Calculated properties

Within PBEsol, the Sr-Ag-Ga compound Sr₂AgGa (P4/mmm, tetragonal) is found to have a lowest zone-centre optic mode frequency (negative when imaginary) of 65.82 1/cm.

Within LDA, Se_S in gold silver sulfide AuAg₂S₂ (I4/mmm, tetragonal) (1 out of 10) is found to have an electronic DOS in a window of about ±0.4 eV centered on the Fermi energy of 0.219 states/eV per atom.

The (10-10) surface of LiInSe2 (R-3m) (6.7 Å film) was studied in r2SCAN, where its conduction band minimum below the vacuum level equals 4.40 eV.

The (0001) surface plane of iron arsenide Fe₃As (P6₃/mmc, hexagonal) (film 4.2 angstroms in thickness) was studied in BEEF-vdW, where its vacuum work function equals 4.65 eV.

Within r2SCAN, neutral Ga_Sb (site 3 of 5) in gallium aluminum antimonide Ga₅Al₃Sb₈ (Amm2, orthorhombic) (32-atom host supercell, chemical potentials taken from the elemental phases) is found to have a formation energy E_f of 1.90 eV.

Within PBEsol, the (112̄0) surface plane of magnesium hafnium arsenide MgHfAs₂ (R3m, rhombohedral) (film 7.6 angstroms in thickness) is found to have a calculated energy gap of 0.00 eV.

the scandium gallium oxide Sc₃GaO (Pmmm, orthorhombic) was studied in r2SCAN, where its Debye temperature from elastic constants equals 371.4 K.

The (110) surface of In2GeS (I-42d) (6.3 Å film) was studied in PET-OMAD-S (machine-learned potential), where its surface energy γ equals 0.49 J/m^2.

Within AM05, Ge_S in platinum monosulfide (P4₂/m, tetragonal) (1 out of 16) (remark: doubtful: it includes the strain energy of another functional's geometry) is found to have a substitution energy of 1.50 eV.

the Ta-W-Mo-Co compound Ta₂WMoCo₈ (P3m1, trigonal) was studied in PBEsol, where its electronic DOS in a window of about ±0.4 eV centered on the Fermi energy equals 1.487 states/eV per atom and its maximum local spin moment equals 0.000 μB.

Al substituting for Si in HfSn2SiO8 (I-4m2) (1 in 4) was studied in r2SCAN (remark: doubtful), where its substitution energy equals 2.62 eV.

Within r2SCAN, Sn3Ge9Si2 (P1) is found to have an a-axis lattice constant of 4.119 Å, a unit-cell edge length b of 5.829 Å and a lattice constant c of 14.88 Å.